Computed values

An O atom (bonded to 2 In and 1 Ga; to 2 In, 1 Ga and 1 Zn without the defect; 1.36 Å from the defect) at interstitial H (charge -1; as a hydroxyl; nearest metals Zn at 2.1 Å, Zn at 2.3 Å, Ga at 2.3 Å, In at 2.7 Å and In at 3.0 Å) in amorphous In-Ga-Zn oxide (In:Ga:Zn = 2:1:1) was studied in r2SCAN (remark: such values missed their lab check; a learned potential made the glass; it may ionize in a larger cell; metals trap two of the electrons, and in HSE06 such forms are almost never as stable as charge +1), where its ¹⁷O QCC (C_Q) equals -2.27 MHz and its quadrupolar asymmetry parameter ηQ equals 0.44.